Computed values

| Crystal | Space group | Case | Method | Remark | Result | expt. |
|---|---|---|---|---|---|---|
| triclinic GST225 (Ge2Sb2Te5) | P1 | ordering with P1 symmetry, 44% of pairs unlike | PBEsol0 | - | computed band gap 1.25 eV | Ge2Sb2Te5 (hexagonal, P-3m1): optical gap 0.5 eV |
| cubic spinel nickel rhodite | - | - | DFT-PBEsol | not the ground state | density of states within about 0.4 eV of the Fermi level 0.706 states/eV per atom; largest spin moment on one atom 1.173 μB | - |
| trigonal MoWN2 | P3m1 | (0001) plane strained biaxially by +1% | DFT (LDA) | - | strain normal to the (0001) plane -0.571 % | - |
| MoW3S8 | - | isolated sheet, uniaxial ΔL/L0 = -1% along the in-plane direction orthogonal to a shortest lattice vector | Stillinger-Weber (force field) | - | energy relative to the unstrained cell 1.037 meV/atom; uniaxial stress, positive in tension -1.177 N/m | - |
| trigonal Zn5MgSe3Te3 | P3m1 | shear strain of +3.38% between the [11-20] and [0001] directions | vdW-DF-cx | doubtful: the differences between the cells may be largely numerical noise or rounding | hole mass (harmonic mean over directions) 0.255 m_e | - |
| epsilon-iron monosilicide | - | - | DFT-PBE | - | density 6.336 g/cm³; mean distance to the nearest neighbour 2.277 Å; lattice constant a 4.448 Å; mean distance from the Fe site to its 13 nearest neighbours 2.544 Å | density 6.1 g/cm³ (300 K), a = 4.517 Å (B20) |
| rutile tantalum(IV) oxide | - | (001) plane strained biaxially by +0.5% | DFT-PBE | - | density of states within about 0.2 eV of the Fermi level 0.396 states/eV per atom; energy relative to the unstrained cell 0.711 meV/atom; mean in-plane stress, positive in tension 2.099 GPa | - |
| PbGe3S4 | Cm | - | DFT (r2SCAN) | - | electron effective mass 0.22 m_e | - |